DFT results

compound	case	theory	remark	reaction energy ΔE for passivation with Br2 molecules as the atom reservoir (ΔE < 0 if exothermic, EF at midgap in 4H-SiC) [eV]	reaction energy for defect + HBr → passivated defect + 1/2 H2 (negative if exothermic), Fermi level at midgap of 4H-SiC [eV]
Si dangling bond with three C neighbors and an added Br atom near the polar 4H-SiC/SiO2 interface	in the 4H-SiC, 0.8 Å away from interface 1 with SiO2, Si face (0001)	HISS	one site in one model; the site was built around H, so may be tight; a lower structure may be missing; its depth differs with its charge; not checked against measurements	-0.59	-0.03